Simulation summary

We ran DFT-r2SCAN on the point defect Br_{i} in Ni2Si (space group Pnma) (most stable site, Br takes a site of Si and pushes that atom out, Br next to 9 Ni and 1 Si, host Si/Ni displaced off the lattice sites) and found that its lowest of the three local vibrational mode energies of Br (host atoms fixed) is 15 meV, its second-lowest of the three local vibrational mode energies of Br (host atoms fixed) is 19 meV and its energy of the highest of the three local vibrational modes of Br in a frozen host lattice is 25 meV.